GGA-PBEsol run on Ca2MgCdN2I2 [Cmm2] (remark: doubtful) finished: hole conductivity effective mass (directional harmonic mean) = 2.056 m_0
GFN1-xTB (tight binding) run on GeSi15 [P3m1] (remark: doubtful: the gap is so narrow that the bands may be inverted) finished: hole conductivity effective mass (directional harmonic mean) = 0.379 m_0
GFN1-xTB (tight binding) run on Mo3S4Se2, 2D slab finished: hole conductivity effective mass (directional harmonic mean) = 1.360 m_0
PBE+D3(BJ) run on GeSi4C5 [I-4] finished: hole conductivity effective mass (directional harmonic mean) = 0.470 m_0
PBE+D3(BJ) run on ReSSe [P-1], +1% biaxial strain in the (001) plane finished: hole conductivity effective mass (directional harmonic mean) = 0.742 m_0, strain energy E_s = 3.094 meV/atom, mean in-plane stress σ_∥ (positive = tensile) = 2.615 GPa
RPBE run on TiSiC2 [P3m1], -1.2% biaxial strain in the (0001) plane (remark: doubtful) finished: hole conductivity effective mass (directional harmonic mean) = 0.905 m_0
GGA-PBEsol run on TaVO5 (tantalum vanadium oxide) [Pnma], -2.4% biaxial strain in the (001) plane (remark: doubtful) finished: hole conductivity effective mass (directional harmonic mean) = 1.848 m_0
DFT-LDA run on YAl2N3 (yttrium aluminum nitride) [P-3m1] finished: hole conductivity effective mass (directional harmonic mean) = 0.436 m_0
GGA-PBE run on LaYGa2O6 (lanthanum yttrium gallium oxide) [R32] (remark: doubtful) finished: hole conductivity effective mass (directional harmonic mean) = 1.701 m_0
DFT-LDA run on HfSnCl8 [P2] (remark: doubtful) finished: hole conductivity effective mass (directional harmonic mean) = 1.542 m_0
DFT-LDA run on Sc3GaN4 (scandium gallium nitride) [R-3m], on the lattice of Sc3InN4 finished: hole conductivity effective mass (directional harmonic mean) = 0.624 m_0
DFT-LDA run on GaB3N2P2 [P-6m2] finished: hole conductivity effective mass (directional harmonic mean) = 0.182 m_0, G_Hill = 31.52 GPa, VRH-averaged elastic modulus E = 84.55 GPa, stiffness matrix element C11 = 370.6 GPa, stiffness matrix element C12 = 271.5 GPa
rVV10 run on Ruddlesden-Popper Sr2ZrO4 [I4/mmm] finished: hole conductivity effective mass (directional harmonic mean) = 1.473 m_0
GGA-PBEsol run on BAlAsN [P3m1] finished: hole conductivity effective mass (directional harmonic mean) = 0.315 m_0, G_Hill = 102.1 GPa, VRH-averaged elastic modulus E = 250.5 GPa, stiffness matrix element C11 = 335.1 GPa, stiffness matrix element C12 = 78.07 GPa
DFT-LDA run on cubic SrZrO3, at 5 GPa (remark: doubtful) finished: hole conductivity effective mass (directional harmonic mean) = 1.178 m_0
r2SCAN+D3(BJ) run on CsCaIBr2 [P4/mmm] finished: hole conductivity effective mass (directional harmonic mean) = 1.205 m_0
WC run on NaLiAl2O4 (sodium lithium aluminum oxide) [Pc], +2% biaxial strain in the (100) plane, other dimensions held finished: hole conductivity effective mass (directional harmonic mean) = 2.622 m_0
GGA-PBEsol run on YLaAl2O6 [R3] finished: hole conductivity effective mass (directional harmonic mean) = 1.922 m_0
GGA-PBE run on Ca2PI [R-3m] finished: hole conductivity effective mass (directional harmonic mean) = 0.692 m_0
GGA-PBEsol run on BaCaSn2O6 (barium calcium tin oxide) [Fm-3m] (remark: doubtful) finished: hole conductivity effective mass (directional harmonic mean) = 0.967 m_0
GGA-PBE run on wurtzite CdS, +4.5% shear strain between [11-20] and [0001] finished: hole conductivity effective mass (directional harmonic mean) = 0.342 m_0, strain energy E_s = 2.459 meV/atom, shear stress σ_s = 0.671 GPa; vs measured: unstrained CdS (wurtzite, P63mc): hole mass 0.8 m_e
GGA-PBE run on ScInGa2O6 (scandium indium gallium oxide) [R3], -1.5% biaxial strain in the (0001) plane (remark: doubtful) finished: hole conductivity effective mass (directional harmonic mean) = 1.931 m_0
GGA-PBEsol run on ScBi2FeO6 (scandium bismuth iron oxide) [R3] (remark: not the ground state; doubtful) finished: hole conductivity effective mass (directional harmonic mean) = 3.062 m_0
PBE+D3(BJ) run on VAsO5 [P-1], +2% biaxial strain in the (001) plane (remark: doubtful) finished: hole conductivity effective mass (directional harmonic mean) = 7.228 m_0
GFN1-xTB (tight binding) run on SnSi6Ge7 [R3], -0.8% biaxial strain in the (0001) plane finished: hole conductivity effective mass (directional harmonic mean) = 0.184 m_0, strain energy E_s = 1.480 meV/atom, mean in-plane stress σ_∥ (positive = tensile) = -1.256 GPa
GGA-PBE run on GaAlN2 (gallium aluminum nitride) [Pm] (remark: doubtful) finished: hole conductivity effective mass (directional harmonic mean) = 0.842 m_0
GGA-PBEsol run on LuSc5Ta2O14 (lutetium scandium tantalum oxide) [C2], +3.6% biaxial strain in the (001) plane, other dimensions held (remark: doubtful) finished: hole conductivity effective mass (directional harmonic mean) = 1.880 m_0
DFT-LDA run on Li3AsO4 [Pmn21], -1.2% uniaxial strain along [001] finished: hole conductivity effective mass (directional harmonic mean) = 2.748 m_0
WC run on ZrSi5C6 [P3m1] (remark: doubtful) finished: hole conductivity effective mass (directional harmonic mean) = 0.562 m_0
WC run on Y2GeSiO7 [Cm], -1% biaxial strain in the (001) plane finished: hole conductivity effective mass (directional harmonic mean) = 3.140 m_0
r²SCAN run on PbCaZr2O6 [P4/mmm] (remark: doubtful) finished: hole conductivity effective mass (directional harmonic mean) = 1.809 m_0
WC run on RbKH2 (rubidium potassium hydride) [P4/mmm] finished: hole conductivity effective mass (directional harmonic mean) = 0.928 m_0